| Crystal | Space group | Case | Functional | Remark | Result |
|---|---|---|---|---|---|
| orthorhombic Sr3LaTaAl3O12 | #38 | tin on the aluminum site (Sn_Al) (site 2 of 2), 1 out of 6 | PBEsol | - | electronic density of states near the Fermi level (within about 0.4 eV) 0.344 states/eV per atom |
| B2 PdAl | #221 | nickel on the palladium site (Ni_Pd), 1 out of 16 | r2SCAN+rVV10 | - | electronic density of states near the Fermi level (within about 0.4 eV) 0.326 states/eV per atom |
| orthorhombic MoRu3Al2 | #65 | - | PBEsol | - | electronic density of states near the Fermi level (within about 0.4 eV) 0.391 states/eV per atom |
| La2IrPd | P4/mmm | - | r2SCAN | - | electronic density of states near the Fermi level (within about 0.4 eV) 0.558 states/eV per atom |
| YPd3AuB | P-31m | neutral B vacancy, 36-atom cell | HSE06 | - | electronic density of states near the Fermi level (within about 0.4 eV) 0.284 states/eV per atom |
| tetragonal AgCu2SbSe4 | #121 | - | r2SCAN+SOC | - | electronic density of states near the Fermi level (within about 0.4 eV) 0.224 states/eV per atom |
| tetragonal La5In2As | #140 | germanium on the arsenic site (Ge_As), 1 out of 4 | r2SCAN | - | electronic density of states near the Fermi level (within about 0.4 eV) 0.869 states/eV per atom |
| monoclinic Y5Se5S2 | #12 | tellurium on the sulfur site (Te_S), 1 out of 6 | r2SCAN | - | electronic density of states near the Fermi level (within about 0.4 eV) 0.192 states/eV per atom |
| ScZr2In3 | Cmmm | Lu substituting for Sc, 1 in 6 | PBEsol | - | electronic density of states near the Fermi level (within about 0.4 eV) 0.804 states/eV per atom |
| B2 VRu | - | - | HSE06 | doubtful: the cells may be in different spin or electronic states, so their differences needn't come from the stated change | electronic density of states near the Fermi level (within about 0.4 eV) 1.166 states/eV per atom |
| Zr5CoPb3 | P63/mcm | Al substituting for Co, 1 in 4 | rev-vdW-DF2 | - | electronic density of states near the Fermi level (within about 0.4 eV) 0.844 states/eV per atom |
| hexagonal BaFeO3 | - | arsenic on the iron site (As_Fe) (site 2 of 2), 1 out of 6 | r2SCAN+rVV10 | - | electronic density of states near the Fermi level (within about 0.4 eV) 0.198 states/eV per atom; spin polarization around the Fermi energy -94.18 %; net μ_spin per cell 17 μ_B; maximum atom-resolved spin moment 3.844 μ_B |